Simulation summary

* LaPt₂Zn₅ in No. 71: DFT (r2SCAN) absorption of a small sphere in water (400 to 700 nm) 22 μm²/μm³, absorption of a small sphere in water (700 to 1350 nm) 3.2 μm²/μm³
* NaHg₂TcO₄ in No. 119: r2SCAN+rVV10 electron mass (in the ab plane) 9.7 m_e, electron mass (along c) 4.2 m_e